Calculated properties

At the SevenNet-0 (machine-learned potential) level, Pb2Ti2P3F3 (space group Pmmm) (-1.5% biaxial strain in the (001) plane) shows an energy relative to the unstrained structure of 3.973 meV/atom and an average in-plane stress (tensile positive) of -2.506 GPa.